Calculated properties

Q: What does LAK on r²SCAN geometries give for a Zn atom (bonded to 4 O; 3.96 Å from the defect) at interstitial H (charge +1; as a hydroxyl; nearest metals Zn at 2.5 Å, In at 2.5 Å, In at 2.8 Å, In at 2.9 Å and Ga at 2.9 Å) in amorphous In-Ga-Zn oxide (In:Ga:Zn = 3:1:2) (remark: such values missed their lab check; a learned potential made the glass)?
A: The C_Q(⁶⁷Zn) is 16.8 MHz.

Q: What does RPBE//rev-vdW-DF2 give for the reaction CH3CH2I* → CH2CH2I* + H* on Co(0001) (remark: the path may rise further; only an estimate, as no saddle converged; a reactant or product has no intact minimum; further bonds break past the saddle)?
A: The energy barrier for the surface reaction from the adsorbed initial state is 0.42 eV and the transition-state level on the energy profile, with the gas-phase reactant as zero is 0.27 eV.

Q: What does r²SCAN+rVV10 give for monoclinic (P21/c) ZrO2 with uncompensated vacancies on 1.56% of the O sites (clamped to the polar phase's (111) plane at +2% biaxial strain, in its own lowest orientation, Zr32O63 cell) (remark: not checked against measurements)?
A: The total energy relative to the ferroelectric orthorhombic (Pca2_1) film is -11.7 meV per formula unit.

Q: What does PBEsol on HSE06 geometries give for a pair made of substitutional Sr on the Hf site and substitutional Nb on the Hf site in baddeleyite-type HfO2 (charge 0, spin 1/2, about C1 symmetry, nucleus: Hf with 7 O at 2.02 to 2.46 Å, 2.03 Å from the atom with the most spin) (remark: this charge is never the stable one; the isotropic part lacks core polarization)?
A: The Hf-177 isotropic HFCC is -16.3 MHz and the axial part (A∥ − A_iso)/2 of the ¹⁷⁷Hf hyperfine tensor is -0.68 MHz.